luzonite Ga3AlAs4 (space group P-43m), P on Ga's site, an ordered alloy by r2SCAN meta-GGA → Bader charge of the P atom (defect charge +2) -0.11 e, Bader charge of the P atom (defect charge +1) -0.02 e, Bader charge of the P atom (defect charge 0) 0.05 e, Bader charge of the P atom (defect charge -1) -0.24 e